CaSO<sub>2</sub> (Aea2); BLYP; relative permittivity ε<sub>r</sub> (electronic contribution, averaged over directions) 4.180; directionally averaged long-wavelength refractive index 2.044
Rb<sub>2</sub>SeI<sub>6</sub> (Fm-3m); GGA-PBEsol (remark: doubtful); relative permittivity ε<sub>r</sub> (electronic contribution, averaged over directions) 7.441; directionally averaged long-wavelength refractive index 2.728
Y<sub>4</sub>MgSe<sub>7</sub> (Cm), ε = +3% along [010], all other strain components zero; GGA-PBEsol (remark: doubtful); relative permittivity ε<sub>r</sub> (electronic contribution, averaged over directions) 8.472; directionally averaged long-wavelength refractive index 2.911
GaInCdSe<sub>2</sub>Te<sub>2</sub> (C2), pressurized to 4 GPa; GGA-PBEsol (remark: doubtful); relative permittivity ε<sub>r</sub> (electronic contribution, averaged over directions) 10.00; directionally averaged long-wavelength refractive index 3.163
HfZr2SiO8 (I-42m); GGA-PBEsol; relative permittivity ε<sub>r</sub> (electronic contribution, averaged over directions) 4.940; directionally averaged long-wavelength refractive index 2.223; birefringence (n<sub>e</sub> − n<sub>o</sub>) -0.083
W<sub>2</sub>SrBaO<sub>8</sub> (I-4); r²SCAN; relative permittivity ε<sub>r</sub> (electronic contribution, averaged over directions) 3.304; directionally averaged long-wavelength refractive index 1.818; birefringence (n<sub>e</sub> − n<sub>o</sub>) 0.003
KICl<sub>2</sub> (potassium dichloroiodate(I)) (C2/c); r²SCAN; relative permittivity ε<sub>r</sub> (electronic contribution, averaged over directions) 2.804; directionally averaged long-wavelength refractive index 1.675
Sc4GeO8 (C2/m); r2SCAN+D3(BJ); relative permittivity ε<sub>r</sub> (electronic contribution, averaged over directions) 4.080; directionally averaged long-wavelength refractive index 2.020
HgGa2Se2 (R-3m); GGA-PBEsol (remark: doubtful); relative permittivity ε<sub>r</sub> (electronic contribution, averaged over directions) 8.522; directionally averaged long-wavelength refractive index 2.919
FrRb$_{2}$I$_{2}$Br (Cm); r²SCAN; relative permittivity ε<sub>r</sub> (electronic contribution, averaged over directions) 2.615; directionally averaged long-wavelength refractive index 1.617
HfCu<sub>2</sub>BaTe<sub>4</sub> (I222); GGA-PBEsol (remark: doubtful); relative permittivity ε<sub>r</sub> (electronic contribution, averaged over directions) 10.05; directionally averaged long-wavelength refractive index 3.170
Al<sub>4</sub>PAs<sub>2</sub>Sb (R3m); GGA-PBEsol (remark: doubtful); relative permittivity ε<sub>r</sub> (electronic contribution, averaged over directions) 10.03; directionally averaged long-wavelength refractive index 3.167
ZnN6 (C2), -2.4% biaxial strain in the (001) plane; r2SCAN+D3(BJ)-ATM; relative permittivity ε<sub>r</sub> (electronic contribution, averaged over directions) 3.002; directionally averaged long-wavelength refractive index 1.732
Zn<sub>5</sub>Cd<sub>2</sub>MgTe<sub>8</sub> (P3m1); GGA-PBEsol (remark: doubtful); relative permittivity ε<sub>r</sub> (electronic contribution, averaged over directions) 8.353; orientation-averaged phonon thermal conductivity at room temperature 4.251 W/(m·K); in-plane (⊥ c) lattice thermal conductivity at room temperature 4.838 W/(m·K); κ<sub>L</sub>,c(300 K) 3.076 W/(m·K); isotopically pure lattice thermal conductivity κ<sub>pure</sub> at room temperature, averaged over x, y and z 4.356 W/(m·K); directionally averaged long-wavelength refractive index 2.890
GaZnAsO (Pca2<sub>1</sub>); AK13; relative permittivity ε<sub>r</sub> (electronic contribution, averaged over directions) 7.525; directionally averaged long-wavelength refractive index 2.743
Zn<sub>2</sub>Cd<sub>2</sub>SeTe<sub>3</sub> (P-4m2); GGA-PBEsol (remark: doubtful); relative permittivity ε<sub>r</sub> (electronic contribution, averaged over directions) 9.447; directionally averaged long-wavelength refractive index 3.074